Simulation summary

LDA predicts that polar orthorhombic (Pca21) Hf0.5Zr0.5O2 with Al on 6.25% of the cation sites, Ge on 3.12% of the cation sites and compensating vacancies on 1.56% of the O sites (stress-free, one quasi-random Zr15Hf14Al2GeO63 cell, uniform polarization reversal with oxygen crossing the cation planes, through Pbcm) (remark: the same calculation in r2SCAN+rVV10 missed its lab check; real films switch at far lower fields) has an intrinsic coercive field from the path's steepest slope (forward) of 19.0 MV/cm and an intrinsic coercive field from the path's steepest slope (backward) of 17.0 MV/cm.

r²SCAN+rVV10 predicts that polar orthorhombic (Pca21) HfO2 with Al on 12.5% of the cation sites and Ta on 12.5% of the cation sites (stress-free, one quasi-random Hf24Al4Ta4O64 cell, uniform polarization reversal with oxygen crossing the cation planes, through Pbcm) (remark: this method missed its lab check; real films switch at far lower fields) has an intrinsic coercive field from the path's steepest slope (forward) of 16.0 MV/cm and an intrinsic coercive field from the path's steepest slope (backward) of 17.2 MV/cm.

LDA predicts that orthorhombic Pca2₁ Hf0.75Zr0.25O2 (zero pressure, single Hf24Zr8O64 SQS realization, uniform (no nucleation or domain walls) switching via Pbcm with through-plane O displacement past the cations) (remark: the same calculation in r2SCAN+rVV10 missed its lab check; real films switch at far lower fields) has an intrinsic coercive field from the path's steepest slope (forward) of 17.2 MV/cm and an intrinsic coercive field from the path's steepest slope (backward) of 17.2 MV/cm.

PBEsol predicts that Hf0.5Zr0.5O2:Sn (Pca2₁, Sn on 6.25% of cation sites) (zero stress, single Hf15Zr15Sn2O64 SQS cell, homogeneous polarization switching with polar and spacer layers interchanged) (remark: the same calculation in r2SCAN+rVV10 missed its lab check; another path to the same state is lower; real films switch at far lower fields) has an intrinsic coercive field from the path's steepest slope (forward) of 13.3 MV/cm and an intrinsic coercive field from the path's steepest slope (backward) of 13.7 MV/cm.

r²SCAN gives ZrO2 (polar orthorhombic Pca2₁) doped with Ca on 3.12% of the cation sublattice and charge-balanced by vacancies on 1.56% of O sites (film orientation (001), biaxial strain -3%, one Zr31CaO63 SQS, switching path: uniform, via tetragonal) (remark: the same calculation in r2SCAN+rVV10 missed its lab check; real films switch at far lower fields) an intrinsic coercive field from the path's steepest slope (forward) of 8.3 MV/cm and an intrinsic coercive field from the path's steepest slope (backward) of 6.7 MV/cm.

PBEsol predicts that wurtzite Al0.67Sc0.33N with Mg on 2.08% of the cation sites and Hf on 2.08% of the cation sites (stress-free, one quasi-random Al30Sc16HfMgN48 cell, uniform polarization reversal through the layered hexagonal structure) (remark: the same calculation in r2SCAN+rVV10 missed its lab check; real films switch at far lower fields) has an intrinsic coercive field from the path's steepest slope (forward) of 7.6 MV/cm and an intrinsic coercive field from the path's steepest slope (backward) of 6.8 MV/cm.

r²SCAN+rVV10 predicts that HfO2 (polar orthorhombic Pca2₁) doped with Sr on 3.12% of the cation sublattice and charge-balanced by vacancies on 1.56% of O sites (film orientation (001), biaxial strain -1%, one Hf31SrO63 SQS, switching path: uniform, via tetragonal) (remark: this method missed its lab check; the tetragonal structure is distorted; real films switch at far lower fields) has an intrinsic coercive field from the path's steepest slope (forward) of 18.1 MV/cm and an intrinsic coercive field from the path's steepest slope (backward) of 12.0 MV/cm.

PBEsol gives polar orthorhombic (Pca21) ZrO2 with Ce on 6.25% of the cation sites, with the dopants filling adjacent cation planes in turn, normal to the polar phase's c axis (stress-free, Zr30Ce2O64 cell, uniform polarization reversal with the polar and spacer layers swapping roles) (remark: the same calculation in r2SCAN+rVV10 missed its lab check; real films switch at far lower fields) an intrinsic coercive field from the path's steepest slope (forward) of 8.0 MV/cm and an intrinsic coercive field from the path's steepest slope (backward) of 8.5 MV/cm.

r²SCAN+rVV10 gives polar orthorhombic (Pca21) HfO2 with Sc on 3.12% of the cation sites and Nb on 3.12% of the cation sites (stress-free, one quasi-random Hf30ScNbO64 cell, uniform polarization reversal with oxygen crossing the cation planes, through Pbcm) (remark: this method missed its lab check; real films switch at far lower fields) an intrinsic coercive field from the path's steepest slope (forward) of 17.3 MV/cm and an intrinsic coercive field from the path's steepest slope (backward) of 17.2 MV/cm.

r²SCAN+rVV10 gives ZrO2:Si (Pca2₁, Si on 6.25% of cation sites) ((001) epitaxial film, biaxial strain of -2%, alloy modelled by one Zr30Si2O64 SQS, spatially uniform switching by oxygen transit through the metal planes, via Pbcm) (remark: this method missed its lab check; real films switch at far lower fields) an intrinsic coercive field from the path's steepest slope (forward) of 25.6 MV/cm and an intrinsic coercive field from the path's steepest slope (backward) of 14.4 MV/cm.

PBEsol gives ZrO2 (polar orthorhombic Pca2₁) doped with Mg on 3.12% of the cation sublattice and charge-balanced by vacancies on 1.56% of O sites ((111) epitaxial film, biaxial strain of +1%, alloy modelled by one Zr31MgO63 SQS, spatially uniform switching by oxygen transit through the metal planes, via Pbcm) (remark: the same calculation in r2SCAN+rVV10 missed its lab check; real films switch at far lower fields) an intrinsic coercive field from the path's steepest slope (forward) of 15.1 MV/cm and an intrinsic coercive field from the path's steepest slope (backward) of 14.3 MV/cm.

PBEsol predicts that Sc/Ta co-substituted Pca2₁ HfO2 (Sc on 6.25% of cation sites, Ta on 6.25% of cation sites) (zero pressure, single Hf28Sc2Ta2O64 SQS realization, uniform (no nucleation or domain walls) switching via Pbcm with through-plane O displacement past the cations) (remark: the same calculation in r2SCAN+rVV10 missed its lab check; real films switch at far lower fields) has an intrinsic coercive field from the path's steepest slope (forward) of 18.0 MV/cm and an intrinsic coercive field from the path's steepest slope (backward) of 17.9 MV/cm.

PBEsol predicts that wurtzite Al0.83Sc0.17N with 8.33% Lu on the cation sublattice (σ = 0, Al36Sc8Lu4N48 SQS (one configuration), homogeneous P reversal, wurtzite → h-BN-like → inverted wurtzite) (remark: the same calculation in r2SCAN+rVV10 missed its lab check; real films switch at far lower fields) has an intrinsic coercive field from the path's steepest slope (forward) of 15.0 MV/cm and an intrinsic coercive field from the path's steepest slope (backward) of 14.8 MV/cm.

r²SCAN gives HfO2 (polar orthorhombic Pca2₁) doped with Ca on 3.12% of the cation sublattice and charge-balanced by vacancies on 1.56% of O sites (Hf31CaO63 SQS (one configuration), (111) film strained biaxially by +3%, collective polarization reversal with role reversal of polar and spacer layers) (remark: the same calculation in r2SCAN+rVV10 missed its lab check; another path to the same state is lower; real films switch at far lower fields) an intrinsic coercive field from the path's steepest slope (forward) of 8.2 MV/cm and an intrinsic coercive field from the path's steepest slope (backward) of 7.0 MV/cm.

r²SCAN predicts that Ce-doped ZrO2 in the polar Pca2₁ phase, 12.5% of cation sites, with the dopants aggregated on neighbouring sites (uniform P → −P switching, O through the cation planes via Pbcm, unstressed Zr28Ce4O64 cell) (remark: the same calculation in r2SCAN+rVV10 missed its lab check; real films switch at far lower fields) has an intrinsic coercive field from the path's steepest slope (forward) of 14.1 MV/cm and an intrinsic coercive field from the path's steepest slope (backward) of 14.1 MV/cm.

r²SCAN+rVV10 predicts that polar orthorhombic (Pca21) ZrO2 with Sn on 3.12% of the cation sites and uncompensated vacancies on 1.56% of the O sites (stress-free, one quasi-random Zr31SnO63 cell, uniform polarization reversal with the polar and spacer layers swapping roles) (remark: this method missed its lab check; real films switch at far lower fields) has an intrinsic coercive field from the path's steepest slope (forward) of 8.8 MV/cm and an intrinsic coercive field from the path's steepest slope (backward) of 7.8 MV/cm.